According to r2SCAN, the (102) surface of Hf2Ni2AlSb (I-42d) (no spin) has a surface energy per unit area of 2.1 J/m2.

At the r2SCAN level, the (110) surface of LaNb3O9 (C2/m, no. 12) shows a surface energy per unit area of 1.1 J/m2.

According to r2SCAN, the (01-11) surface of La7YO12 (P3m1, no. 156) has a surface energy per unit area of 0.9 J/m2.

According to r²SCAN+rVV10, the (001) surface of Ba3Cu2Ge2 (Immm) has a surface energy per unit area of 0.4 J/m2.

At the r2SCAN level, the (10-17) surface of Li12Ge2S5 (R-3m, no. 166) shows a surface energy per unit area of 0.4 J/m2.

At the r2SCAN level, the (102) surface of Y2Cu2O5 (Pna21, no. 33) (remark: may be polar) shows a surface energy per unit area of 1.1 J/m2.

According to r2SCAN, the (101) surface of Pb2TiOF6 (P1) has a surface energy per unit area of 0.4 J/m2.

At the r2SCAN level, the (110) surface of K2TaNbO6 (P4mm, no. 99) shows a surface energy per unit area of 1.2 J/m2.

At the r²SCAN+rVV10 level, the (101) surface of La32NTe23 (I-4, no. 82) shows a surface energy per unit area of 0.9 J/m2.

According to r2SCAN, the (100) surface of spinel CuRh2S4 has a surface energy per unit area of 0.9 J/m2.

At the r2SCAN level, the (10-12) surface of HfRuIrIn (P63mc, no. 186) shows a surface energy per unit area of 1.6 J/m2.

At the PBEsol level, the (110) surface of Re5IrAl7 (I4mm, no. 107) shows a surface energy per unit area of 2.1 J/m2.

According to r²SCAN+rVV10, the (101) surface of Tl3AgI4 (Pmmn) has a surface energy per unit area of 0.3 J/m2.

According to r²SCAN+U, the (001) surface of RhVO4 (Cmcm, no. 63) has a surface energy per unit area of 1.3 J/m2.

According to r2SCAN, the (110) surface of Sc2Os (Fd-3m, no. 227) has a surface energy per unit area of 1.5 J/m2.

At the r²SCAN+rVV10 level, the (041) surface of Li2Ca9Sn3O4 (Cmmm, no. 65) shows a surface energy per unit area of 1.0 J/m2.